Computed values

## La2Rh2Ag (space group P2/m), +2.4% biaxial strain in the (001) plane, other dimensions held
BEEF-vdW results
density of states N(E) averaged over approximately EF ± 0.2 eV: 0.582 states/eV per atom

## tetragonal In2SnTe (space group I-42d)
HSE06 results
calculated direct band gap: 0.231 eV